DFT results

BiSbSe2Te, 2D sheet; GGA-PBE; E_vac − E_VBM: 5.7 eV
GaSe, sheet; PBE+D3(BJ); E_vac − E_VBM: 5.5 eV
GeSe, 2D sheet; GGA-PBE; E_vac − E_VBM: 4.5 eV
BiSbS3, 2D sheet, +6% equibiaxial in-plane strain; SCAN; E_vac − E_VBM: 6.5 eV
InTe, sheet; GGA-PBE; E_vac − E_VBM: 5.1 eV
WO2, sheet; GGA-PBE; E_vac − E_VBM: 6.3 eV
WTe2, 2D sheet, +3% uniaxial strain along the shortest lattice vector; HSE06@PBE; E_vac − E_VBM: 4.8 eV
MgO, 2D sheet; PBE+SOC; E_vac − E_VBM: 4.9 eV
FeCl3, 2D sheet; r2SCAN meta-GGA; E_vac − E_VBM: 7.9 eV
ZrSSe, 2D sheet; HSE06 hybrid DFT; E_vac − E_VBM: 6.3 eV
BiSbTe3, 2D sheet; DFT-LDA; E_vac − E_VBM: 5.3 eV
ordered MoS0.5Se1.5, 2D sheet, -1.6% equibiaxial in-plane strain; optB86b-vdW (remark: doubtful); E_vac − E_VBM: 5.8 eV
InGaSe2, sheet, +3.2% uniaxial strain along a shortest lattice vector, other dimensions held; DFT-LDA (remark: doubtful); E_vac − E_VBM: 5.9 eV
MoWS4, sheet; HSE06 hybrid DFT; E_vac − E_VBM: 6.2 eV
CAsH6F, sheet; r2SCAN meta-GGA (remark: doubtful); E_vac − E_VBM: 6.9 eV
MoTe2, 2D sheet; GGA-PBEsol; E_vac − E_VBM: 4.9 eV